First-principles data

crystal; space group; case; theory; remark; result
LuSn₂; No. 63; r2SCAN-relaxed structure, c < a < b; PBEsol; -; ballistic conductance per unit area across the (111) plane 0.532 ×10¹⁵ S/m²
rocksalt TiC; No. 225; cell and coordinates from the r²SCAN meta-GGA; HSE06; -; "ballistic conductance per unit area across the (001) plane 0.298 ×10¹⁵ S/m²; ballistic conductance per unit area across the (110) plane 0.315 ×10¹⁵ S/m²; ballistic conductance per unit area across the (111) plane 0.329 ×10¹⁵ S/m²"
PdBi; Cmc21; r2SCAN structure, axes b < a < c; r2SCAN with spin–orbit coupling; -; "ballistic conductance per unit area across the (001) plane 0.422 ×10¹⁵ S/m²; ballistic conductance per unit area across the (100) plane 0.479 ×10¹⁵ S/m²; ballistic conductance per unit area across the (010) plane 0.479 ×10¹⁵ S/m²; ballistic conductance per unit area across the (110) plane 0.508 ×10¹⁵ S/m²; ballistic conductance per unit area across the (101) plane 0.469 ×10¹⁵ S/m²; ballistic conductance per unit area across the (011) plane 0.471 ×10¹⁵ S/m²"
Ta₅Ge₃; No. 140; cell and coordinates from the r²SCAN meta-GGA; r²SCAN; -; "ballistic conductance per unit area across the (001) plane 0.296 ×10¹⁵ S/m²; ballistic conductance per unit area across the (100) plane 0.253 ×10¹⁵ S/m²; ballistic conductance per unit area across the (110) plane 0.261 ×10¹⁵ S/m²; ballistic conductance per unit area across the (101) plane 0.296 ×10¹⁵ S/m²; ballistic conductance per unit area across the (111) plane 0.294 ×10¹⁵ S/m²"
Sr₃Al₂Ge₂; No. 71; structure optimized with r2SCAN, axes chosen so that c > b > a; LAK; -; "ballistic conductance per unit area across the (001) plane 0.0426 ×10¹⁵ S/m²; ballistic conductance per unit area across the (100) plane 0.225 ×10¹⁵ S/m²; ballistic conductance per unit area across the (010) plane 0.182 ×10¹⁵ S/m²; ballistic conductance per unit area across the (110) plane 0.218 ×10¹⁵ S/m²; ballistic conductance per unit area across the (101) plane 0.220 ×10¹⁵ S/m²; ballistic conductance per unit area across the (011) plane 0.177 ×10¹⁵ S/m²"
BaZnPb; No. 194; cell and coordinates from the r²SCAN meta-GGA; PBEsol; -; "ballistic conductance per unit area across the (0001) plane 0.0522 ×10¹⁵ S/m²; ballistic conductance per unit area across the (101̄0) plane 0.0983 ×10¹⁵ S/m²; ballistic conductance per unit area across the (112̄0) plane 0.100 ×10¹⁵ S/m²; ballistic conductance per unit area across the (101̄1) plane 0.0941 ×10¹⁵ S/m²"
BaMg₄Ge₃; No. 123; cell and coordinates from the r²SCAN meta-GGA; HSE06; its Fermi surface is small, so slight doping could change this greatly; "ballistic conductance per unit area across the (001) plane 0.0293 ×10¹⁵ S/m²; ballistic conductance per unit area across the (100) plane 0.0311 ×10¹⁵ S/m²; ballistic conductance per unit area across the (110) plane 0.0347 ×10¹⁵ S/m²; ballistic conductance per unit area across the (101) plane 0.0324 ×10¹⁵ S/m²; ballistic conductance per unit area across the (111) plane 0.0344 ×10¹⁵ S/m²"
LuPtIn; No. 189; cell and coordinates from the r²SCAN meta-GGA; HSE06; -; "ballistic conductance per unit area across the (0001) plane 0.647 ×10¹⁵ S/m²; ballistic conductance per unit area across the (101̄0) plane 0.360 ×10¹⁵ S/m²; ballistic conductance per unit area across the (112̄0) plane 0.368 ×10¹⁵ S/m²; ballistic conductance per unit area across the (101̄1) plane 0.630 ×10¹⁵ S/m²"
CaPd₅; No. 191; -; r2SCAN with spin–orbit coupling; not checked against measurements; "ballistic conductance per unit area across the (0001) plane 0.887 ×10¹⁵ S/m²; ballistic conductance per unit area across the (101̄0) plane 0.604 ×10¹⁵ S/m²; ballistic conductance per unit area across the (112̄0) plane 0.617 ×10¹⁵ S/m²; ballistic conductance per unit area across the (101̄1) plane 0.847 ×10¹⁵ S/m²; direction-averaged specific Sharvin conductance 0.764 ×10¹⁵ S/m²"
ZrCu2P2; P-3m1; r2SCAN structure; PBEsol; -; "ballistic conductance per unit area across the (0001) plane 0.254 ×10¹⁵ S/m²; ballistic conductance per unit area across the (101̄0) plane 0.189 ×10¹⁵ S/m²; ballistic conductance per unit area across the (112̄0) plane 0.186 ×10¹⁵ S/m²; ballistic conductance per unit area across the (101̄1) plane 0.202 ×10¹⁵ S/m²"
V; Im-3m; -; RPBE; not checked against measurements; "ballistic conductance per unit area across the (001) plane 2.15 ×10¹⁵ S/m²; ballistic conductance per unit area across the (110) plane 2.07 ×10¹⁵ S/m²; ballistic conductance per unit area across the (111) plane 2.07 ×10¹⁵ S/m²; direction-averaged specific Sharvin conductance 2.09 ×10¹⁵ S/m²"
Mg2TiIr5B2; P4/mbm; r2SCAN structure; r²SCAN; -; "ballistic conductance per unit area across the (001) plane 0.444 ×10¹⁵ S/m²; ballistic conductance per unit area across the (100) plane 0.266 ×10¹⁵ S/m²; ballistic conductance per unit area across the (110) plane 0.252 ×10¹⁵ S/m²; ballistic conductance per unit area across the (101) plane 0.431 ×10¹⁵ S/m²; ballistic conductance per unit area across the (111) plane 0.425 ×10¹⁵ S/m²"
RhGa3; Cmcm; r2SCAN structure, axes a < c < b; LAK; -; "ballistic conductance per unit area across the (001) plane 0.484 ×10¹⁵ S/m²; ballistic conductance per unit area across the (100) plane 0.369 ×10¹⁵ S/m²; ballistic conductance per unit area across the (010) plane 0.481 ×10¹⁵ S/m²; ballistic conductance per unit area across the (110) plane 0.405 ×10¹⁵ S/m²; ballistic conductance per unit area across the (101) plane 0.398 ×10¹⁵ S/m²; ballistic conductance per unit area across the (011) plane 0.470 ×10¹⁵ S/m²"
SrSn₄; No. 63; geometry optimized at the r²SCAN level, axis convention a < c < b; PBEsol; -; "ballistic conductance per unit area across the (001) plane 0.490 ×10¹⁵ S/m²; ballistic conductance per unit area across the (100) plane 0.619 ×10¹⁵ S/m²; ballistic conductance per unit area across the (010) plane 0.483 ×10¹⁵ S/m²; ballistic conductance per unit area across the (110) plane 0.610 ×10¹⁵ S/m²; ballistic conductance per unit area across the (101) plane 0.586 ×10¹⁵ S/m²; ballistic conductance per unit area across the (011) plane 0.481 ×10¹⁵ S/m²"
D019 MoRh3; P63/mmc; r2SCAN structure; r²SCAN; -; "ballistic conductance per unit area across the (0001) plane 0.857 ×10¹⁵ S/m²; ballistic conductance per unit area across the (101̄0) plane 0.751 ×10¹⁵ S/m²; ballistic conductance per unit area across the (112̄0) plane 0.756 ×10¹⁵ S/m²; ballistic conductance per unit area across the (101̄1) plane 0.882 ×10¹⁵ S/m²"
La₃Pd₄Ge₄; No. 71; structure optimized with r2SCAN, axes chosen so that c > b > a; LAK; -; "ballistic conductance per unit area across the (001) plane 0.245 ×10¹⁵ S/m²; ballistic conductance per unit area across the (100) plane 0.505 ×10¹⁵ S/m²; ballistic conductance per unit area across the (010) plane 0.402 ×10¹⁵ S/m²; ballistic conductance per unit area across the (110) plane 0.460 ×10¹⁵ S/m²; ballistic conductance per unit area across the (101) plane 0.503 ×10¹⁵ S/m²; ballistic conductance per unit area across the (011) plane 0.400 ×10¹⁵ S/m²"